| Crystal | Symmetry | Functional | Remark | ω_max(Γ) [cm-1] |
|---|---|---|---|---|
| Br2 Cl4 Cs2 Sn1 | I4/mmm | LDA | without LO-TO splitting | 284 |